Formula	Symmetry	Case	Theory	Result
AgCu₃Ni₂Sn₂	Pmm2	+1.5% uniaxial deformation along [100], cell otherwise fixed	DFT-r2SCAN	average nearest-neighbor distance 2.641 Å; d_min(Ag–first shell) 2.734 Å; longest Ag–X distance (X = first-shell neighbor) 2.863 Å
NbS₂	-	nanosheet	DFT-PBEsol	average nearest-neighbor distance 2.461 Å; height difference Δz between the highest and lowest atoms 3.082 Å; a-axis lattice constant 3.323 Å; avg. NN distance at the Nb site (6 neighbors) 2.461 Å
Al₄Sb₃Bi	Cm	cell parameters taken from Ga₄Sb₃Bi	DFT-PBEsol	average nearest-neighbor distance 2.658 Å; avg. NN distance at the Al site (4 neighbors) 2.669 Å
Fe4C	P-43m	on the lattice of Fe4N	DFT-PBE	average nearest-neighbor distance 1.797 Å; avg. NN distance at the C site (4 neighbors) 1.797 Å